At the HSE06 + SOC level, AlAs/Ge on Ge(110) shows a band offset VBM(AlAs) − VBM(Ge) of -1.26 eV, a calculated Eg(AlAs) of 1.97 eV and a calculated Eg(Ge) of 0.716 eV. In experiments on the interface of Ge with AlAs, the valence band offset is 0.95 eV (in size, amorphous Ge deposited on AlAs(110), photoemission).
According to a dielectric-dependent hybrid + SOC, the junction between β-Ga1.75In0.25O3 and β-In0.5Al0.5GaO3 (substrate: β-In0.5Al0.5GaO3(−201)) (remark: this method failed a lab check: barrier for holes) has a band offset VBM(β-Ga1.75In0.25O3) − VBM(β-In0.5Al0.5GaO3) of -0.223 eV.
According to HSE06 + SOC, the junction between Mg0.1875Cd0.0625Zn0.75O and Mg0.3125Cd0.0625Zn0.625O (substrate: In0.3125Ga0.6875N(0001)) (remark: this method failed a lab check: barrier for holes) has a band offset VBM(Mg0.1875Cd0.0625Zn0.75O) − VBM(Mg0.3125Cd0.0625Zn0.625O) of -0.00165 eV.